Calculated properties

Within HSE06 + spin-orbit coupling, negative charge carriers (e⁻) in SnZnMgSe4 in I-4 is found to have a Seebeck coefficient at room temperature and a carrier concentration of 1e+18 cm⁻³ of -295 μV/K, a Seebeck coefficient at room temperature and a carrier concentration of 1e+19 cm⁻³ of -123 μV/K and a Seebeck coefficient at room temperature and a carrier concentration of 1e+20 cm⁻³ of -34 μV/K.
Holes in C2H6N4NaO4P in C2/c was studied in r2SCAN + spin-orbit coupling (remark: The holes are so heavy that they may hop rather than move in bands, which the calculation assumes), where its Seebeck coefficient at room temperature and a carrier concentration of 1e+18 cm⁻³ equals 732 μV/K, its Seebeck coefficient at room temperature and a carrier concentration of 1e+19 cm⁻³ equals 534 μV/K, its Seebeck coefficient at room temperature and a carrier concentration of 1e+20 cm⁻³ equals 335 μV/K and its Seebeck coefficient at room temperature and a carrier concentration of 1e+21 cm⁻³ equals 132 μV/K.
Holes in SrMgSi in Pnma was studied in HSE06 + spin-orbit coupling, where its Seebeck coefficient at room temperature and a carrier concentration of 1e+18 cm⁻³ equals 431 μV/K, its Seebeck coefficient at room temperature and a carrier concentration of 1e+19 cm⁻³ equals 245 μV/K, its Seebeck coefficient at room temperature and a carrier concentration of 1e+20 cm⁻³ equals 114 μV/K and its Seebeck coefficient at room temperature and a carrier concentration of 1e+21 cm⁻³ equals 34 μV/K.
Holes in SrMgF4 in Cmcm was studied in HSE06 + spin-orbit coupling (remark: The holes are so heavy that they may hop rather than move in bands, which the calculation assumes), where its Seebeck coefficient at room temperature and a carrier concentration of 1e+18 cm⁻³ equals 810 μV/K, its Seebeck coefficient at room temperature and a carrier concentration of 1e+19 cm⁻³ equals 612 μV/K, its Seebeck coefficient at room temperature and a carrier concentration of 1e+20 cm⁻³ equals 413 μV/K and its Seebeck coefficient at room temperature and a carrier concentration of 1e+21 cm⁻³ equals 215 μV/K.
Within HSE06 + spin-orbit coupling, negative charge carriers (e⁻) in Sn2SeS3 in Pm is found to have a Seebeck coefficient at room temperature and a carrier concentration of 1e+18 cm⁻³ of -542 μV/K, a Seebeck coefficient at room temperature and a carrier concentration of 1e+19 cm⁻³ of -346 μV/K, a Seebeck coefficient at room temperature and a carrier concentration of 1e+20 cm⁻³ of -165 μV/K and a Seebeck coefficient at room temperature and a carrier concentration of 1e+21 cm⁻³ of -47 μV/K.
Within HSE06 + spin-orbit coupling, p-type carriers in Ca3SeO6 in R-3 is found to have a Seebeck coefficient at room temperature and a carrier concentration of 1e+18 cm⁻³ of 750 μV/K, a Seebeck coefficient at room temperature and a carrier concentration of 1e+19 cm⁻³ of 552 μV/K, a Seebeck coefficient at room temperature and a carrier concentration of 1e+20 cm⁻³ of 354 μV/K and a Seebeck coefficient at room temperature and a carrier concentration of 1e+21 cm⁻³ of 161 μV/K.
P-type carriers in CLYC (YLiCs2Cl6) was studied in HSE06 + spin-orbit coupling, where its Seebeck coefficient at room temperature and a carrier concentration of 1e+18 cm⁻³ equals 722 μV/K, its Seebeck coefficient at room temperature and a carrier concentration of 1e+19 cm⁻³ equals 524 μV/K, its Seebeck coefficient at room temperature and a carrier concentration of 1e+20 cm⁻³ equals 328 μV/K and its Seebeck coefficient at room temperature and a carrier concentration of 1e+21 cm⁻³ equals 141 μV/K.
Within r2SCAN + spin-orbit coupling, negative charge carriers (e⁻) in BiY3O7 in P-1 is found to have a Seebeck coefficient at room temperature and a carrier concentration of 1e+18 cm⁻³ of -464 μV/K, a Seebeck coefficient at room temperature and a carrier concentration of 1e+19 cm⁻³ of -270 μV/K, a Seebeck coefficient at room temperature and a carrier concentration of 1e+20 cm⁻³ of -106 μV/K and a Seebeck coefficient at room temperature and a carrier concentration of 1e+21 cm⁻³ of -28 μV/K.
Within HSE06 hybrid DFT, electrons in monoclinic Dy2O3 in C2/m is found to have a Seebeck coefficient at room temperature and a carrier concentration of 1e+18 cm⁻³ of -491 μV/K, a Seebeck coefficient at room temperature and a carrier concentration of 1e+19 cm⁻³ of -296 μV/K, a Seebeck coefficient at room temperature and a carrier concentration of 1e+20 cm⁻³ of -124 μV/K and a Seebeck coefficient at room temperature and a carrier concentration of 1e+21 cm⁻³ of -40 μV/K.
Holes in Cu2GaAlTe4 in I-4 was studied in r2SCAN + spin-orbit coupling (remark: The undoped crystal's own electrons and holes change the coefficient by 10 μV/K or more up to 10¹⁸ per cm³ at 900 K, and the second set's often at heavier doping and lower temperature too. Those values hang on the gap, and on giving electrons and holes the same relaxation time. r2SCAN usually makes a gap too narrow. HSE06 gives these bands a gap of 1.39 eV), where its Seebeck coefficient at room temperature and a carrier concentration of 1e+18 cm⁻³ equals 441 μV/K, its Seebeck coefficient at room temperature and a carrier concentration of 1e+19 cm⁻³ equals 253 μV/K, its Seebeck coefficient at room temperature and a carrier concentration of 1e+20 cm⁻³ equals 100 μV/K and its Seebeck coefficient at room temperature and a carrier concentration of 1e+21 cm⁻³ equals 36 μV/K.
Within HSE06 + spin-orbit coupling, p-type carriers in ZnCaAs in C2/m is found to have a Seebeck coefficient at room temperature and a carrier concentration of 1e+18 cm⁻³ of 465 μV/K, a Seebeck coefficient at room temperature and a carrier concentration of 1e+19 cm⁻³ of 269 μV/K, a Seebeck coefficient at room temperature and a carrier concentration of 1e+20 cm⁻³ of 94 μV/K and a Seebeck coefficient at room temperature and a carrier concentration of 1e+21 cm⁻³ of 30 μV/K.
Negative charge carriers (e⁻) in WMg2O5 in Cmcm was studied in r2SCAN + spin-orbit coupling, where its Seebeck coefficient at room temperature and a carrier concentration of 1e+18 cm⁻³ equals -555 μV/K, its Seebeck coefficient at room temperature and a carrier concentration of 1e+19 cm⁻³ equals -358 μV/K, its Seebeck coefficient at room temperature and a carrier concentration of 1e+20 cm⁻³ equals -174 μV/K and its Seebeck coefficient at room temperature and a carrier concentration of 1e+21 cm⁻³ equals -50 μV/K.
Electrons in Li4Ca2MgSi2N6 in C2/m was studied in r2SCAN + spin-orbit coupling, where its Seebeck coefficient at room temperature and a carrier concentration of 1e+18 cm⁻³ equals -506 μV/K, its Seebeck coefficient at room temperature and a carrier concentration of 1e+19 cm⁻³ equals -310 μV/K, its Seebeck coefficient at room temperature and a carrier concentration of 1e+20 cm⁻³ equals -135 μV/K and its Seebeck coefficient at room temperature and a carrier concentration of 1e+21 cm⁻³ equals -67 μV/K.
P-type carriers in takedaite (Ca3B2O6) was studied in HSE06 + spin-orbit coupling, where its Seebeck coefficient at room temperature and a carrier concentration of 1e+18 cm⁻³ equals 659 μV/K, its Seebeck coefficient at room temperature and a carrier concentration of 1e+19 cm⁻³ equals 461 μV/K, its Seebeck coefficient at room temperature and a carrier concentration of 1e+20 cm⁻³ equals 265 μV/K and its Seebeck coefficient at room temperature and a carrier concentration of 1e+21 cm⁻³ equals 93 μV/K.
Within HSE06 + spin-orbit coupling, holes in MgZnTe2 in P-4m2 is found to have a Seebeck coefficient at room temperature and a carrier concentration of 1e+18 cm⁻³ of 495 μV/K, a Seebeck coefficient at room temperature and a carrier concentration of 1e+19 cm⁻³ of 301 μV/K, a Seebeck coefficient at room temperature and a carrier concentration of 1e+20 cm⁻³ of 130 μV/K and a Seebeck coefficient at room temperature and a carrier concentration of 1e+21 cm⁻³ of 37 μV/K.
Within HSE06 + spin-orbit coupling, negative charge carriers (e⁻) in PdBr2 in C2/c is found to have a Seebeck coefficient at room temperature and a carrier concentration of 1e+18 cm⁻³ of -531 μV/K, a Seebeck coefficient at room temperature and a carrier concentration of 1e+19 cm⁻³ of -334 μV/K, a Seebeck coefficient at room temperature and a carrier concentration of 1e+20 cm⁻³ of -155 μV/K and a Seebeck coefficient at room temperature and a carrier concentration of 1e+21 cm⁻³ of -56 μV/K.
Negative charge carriers (e⁻) in Cd2K2O3 in P21/c was studied in HSE06 + spin-orbit coupling, where its Seebeck coefficient at room temperature and a carrier concentration of 1e+18 cm⁻³ equals -334 μV/K, its Seebeck coefficient at room temperature and a carrier concentration of 1e+19 cm⁻³ equals -152 μV/K and its Seebeck coefficient at room temperature and a carrier concentration of 1e+20 cm⁻³ equals -42 μV/K.
Holes in Rb2Cr2O7 in C2/c was studied in HSE06 + spin-orbit coupling (remark: The holes are so heavy that they may hop rather than move in bands, which the calculation assumes), where its Seebeck coefficient at room temperature and a carrier concentration of 1e+18 cm⁻³ equals 783 μV/K, its Seebeck coefficient at room temperature and a carrier concentration of 1e+19 cm⁻³ equals 585 μV/K, its Seebeck coefficient at room temperature and a carrier concentration of 1e+20 cm⁻³ equals 386 μV/K and its Seebeck coefficient at room temperature and a carrier concentration of 1e+21 cm⁻³ equals 189 μV/K.
P-type carriers in Bi3Sr2 in Pnna was studied in HSE06 + spin-orbit coupling, where its Seebeck coefficient at room temperature and a carrier concentration of 1e+18 cm⁻³ equals -6 μV/K, its Seebeck coefficient at room temperature and a carrier concentration of 1e+19 cm⁻³ equals -6 μV/K, its Seebeck coefficient at room temperature and a carrier concentration of 1e+20 cm⁻³ equals -6 μV/K and its Seebeck coefficient at room temperature and a carrier concentration of 1e+21 cm⁻³ equals -3 μV/K.
Negative charge carriers (e⁻) in cubic NiP2 was studied in HSE06 + spin-orbit coupling, where its Seebeck coefficient at room temperature and a carrier concentration of 1e+18 cm⁻³ equals 107 μV/K, its Seebeck coefficient at room temperature and a carrier concentration of 1e+19 cm⁻³ equals 98 μV/K, its Seebeck coefficient at room temperature and a carrier concentration of 1e+20 cm⁻³ equals -43 μV/K and its Seebeck coefficient at room temperature and a carrier concentration of 1e+21 cm⁻³ equals -45 μV/K.
Negative charge carriers (e⁻) in GaZn2AgSe4 in I-42m was studied in HSE06 + spin-orbit coupling, where its Seebeck coefficient at room temperature and a carrier concentration of 1e+18 cm⁻³ equals -235 μV/K, its Seebeck coefficient at room temperature and a carrier concentration of 1e+19 cm⁻³ equals -83 μV/K and its Seebeck coefficient at room temperature and a carrier concentration of 1e+20 cm⁻³ equals -22 μV/K.
Within HSE06 + spin-orbit coupling, negative charge carriers (e⁻) in ullmannite-type IrSbSe in P213 is found to have a Seebeck coefficient at room temperature and a carrier concentration of 1e+18 cm⁻³ of -659 μV/K, a Seebeck coefficient at room temperature and a carrier concentration of 1e+19 cm⁻³ of -461 μV/K, a Seebeck coefficient at room temperature and a carrier concentration of 1e+20 cm⁻³ of -268 μV/K and a Seebeck coefficient at room temperature and a carrier concentration of 1e+21 cm⁻³ of -111 μV/K.
Within HSE06 + spin-orbit coupling, holes in HfZrO4 in P21 is found to have a Seebeck coefficient at room temperature and a carrier concentration of 1e+18 cm⁻³ of 625 μV/K, a Seebeck coefficient at room temperature and a carrier concentration of 1e+19 cm⁻³ of 428 μV/K, a Seebeck coefficient at room temperature and a carrier concentration of 1e+20 cm⁻³ of 242 μV/K and a Seebeck coefficient at room temperature and a carrier concentration of 1e+21 cm⁻³ of 113 μV/K.
Within r2SCAN + spin-orbit coupling, p-type carriers in BiGaNi2Hf2 in I-42d (remark: The undoped crystal's own electrons and holes change the coefficient by 10 μV/K or more up to 10¹⁹ per cm³ at 600 K and up to 10²⁰ at 900 K, and the second set's often at heavier doping and lower temperature too. Those values, of which some even have their sign reversed, hang on the gap, and on giving electrons and holes the same relaxation time. HSE06 gives these bands a gap of 0.42 eV) is found to have a Seebeck coefficient at room temperature and a carrier concentration of 1e+18 cm⁻³ of 585 μV/K, a Seebeck coefficient at room temperature and a carrier concentration of 1e+19 cm⁻³ of 390 μV/K, a Seebeck coefficient at room temperature and a carrier concentration of 1e+20 cm⁻³ of 212 μV/K and a Seebeck coefficient at room temperature and a carrier concentration of 1e+21 cm⁻³ of 69 μV/K.
P-type carriers in Ag3RbS2 in C2/m was studied in HSE06 + spin-orbit coupling, where its Seebeck coefficient at room temperature and a carrier concentration of 1e+18 cm⁻³ equals 563 μV/K, its Seebeck coefficient at room temperature and a carrier concentration of 1e+19 cm⁻³ equals 366 μV/K, its Seebeck coefficient at room temperature and a carrier concentration of 1e+20 cm⁻³ equals 180 μV/K and its Seebeck coefficient at room temperature and a carrier concentration of 1e+21 cm⁻³ equals 50 μV/K.
Within HSE06 + spin-orbit coupling, negative charge carriers (e⁻) in GaAs in P42/mnm is found to have a Seebeck coefficient at room temperature and a carrier concentration of 1e+18 cm⁻³ of -368 μV/K, a Seebeck coefficient at room temperature and a carrier concentration of 1e+19 cm⁻³ of -182 μV/K and a Seebeck coefficient at room temperature and a carrier concentration of 1e+20 cm⁻³ of -58 μV/K.
Holes in Sr4CaTe5 in I4/mmm was studied in HSE06 + spin-orbit coupling, where its Seebeck coefficient at room temperature and a carrier concentration of 1e+18 cm⁻³ equals 455 μV/K, its Seebeck coefficient at room temperature and a carrier concentration of 1e+19 cm⁻³ equals 261 μV/K, its Seebeck coefficient at room temperature and a carrier concentration of 1e+20 cm⁻³ equals 96 μV/K and its Seebeck coefficient at room temperature and a carrier concentration of 1e+21 cm⁻³ equals 25 μV/K.
Electrons in RbCaH3 in Pm-3m was studied in r2SCAN + spin-orbit coupling, where its Seebeck coefficient at room temperature and a carrier concentration of 1e+18 cm⁻³ equals -505 μV/K, its Seebeck coefficient at room temperature and a carrier concentration of 1e+19 cm⁻³ equals -309 μV/K, its Seebeck coefficient at room temperature and a carrier concentration of 1e+20 cm⁻³ equals -132 μV/K and its Seebeck coefficient at room temperature and a carrier concentration of 1e+21 cm⁻³ equals -34 μV/K.
P-type carriers in MgRb3H5 in I4/mcm was studied in HSE06 + spin-orbit coupling, where its Seebeck coefficient at room temperature and a carrier concentration of 1e+18 cm⁻³ equals 522 μV/K, its Seebeck coefficient at room temperature and a carrier concentration of 1e+19 cm⁻³ equals 326 μV/K, its Seebeck coefficient at room temperature and a carrier concentration of 1e+20 cm⁻³ equals 147 μV/K and its Seebeck coefficient at room temperature and a carrier concentration of 1e+21 cm⁻³ equals 44 μV/K.
Electrons in BiRuTe in P21/c was studied in r2SCAN + spin-orbit coupling (remark: The undoped crystal's own electrons and holes change the coefficient by 10 μV/K or more up to 10¹⁹ per cm³ at 600 K and up to 10²⁰ at 900 K, and the second set's often at heavier doping and lower temperature too. Those values hang on the gap, and on giving electrons and holes the same relaxation time. r2SCAN usually makes a gap too narrow. HSE06 gives these bands a gap of 0.76 eV), where its Seebeck coefficient at room temperature and a carrier concentration of 1e+18 cm⁻³ equals -496 μV/K, its Seebeck coefficient at room temperature and a carrier concentration of 1e+19 cm⁻³ equals -301 μV/K, its Seebeck coefficient at room temperature and a carrier concentration of 1e+20 cm⁻³ equals -138 μV/K and its Seebeck coefficient at room temperature and a carrier concentration of 1e+21 cm⁻³ equals -52 μV/K.
P-type carriers in Al2Ge2O7 in C2/c was studied in r2SCAN + spin-orbit coupling (remark: The holes are so heavy that they may hop rather than move in bands, which the calculation assumes), where its Seebeck coefficient at room temperature and a carrier concentration of 1e+18 cm⁻³ equals 723 μV/K, its Seebeck coefficient at room temperature and a carrier concentration of 1e+19 cm⁻³ equals 525 μV/K, its Seebeck coefficient at room temperature and a carrier concentration of 1e+20 cm⁻³ equals 328 μV/K and its Seebeck coefficient at room temperature and a carrier concentration of 1e+21 cm⁻³ equals 144 μV/K.
P-type carriers in TaNa3F8 in C2/c was studied in HSE06 + spin-orbit coupling (remark: The holes are so heavy that they may hop rather than move in bands, which the calculation assumes), where its Seebeck coefficient at room temperature and a carrier concentration of 1e+18 cm⁻³ equals 787 μV/K, its Seebeck coefficient at room temperature and a carrier concentration of 1e+19 cm⁻³ equals 589 μV/K, its Seebeck coefficient at room temperature and a carrier concentration of 1e+20 cm⁻³ equals 390 μV/K and its Seebeck coefficient at room temperature and a carrier concentration of 1e+21 cm⁻³ equals 193 μV/K.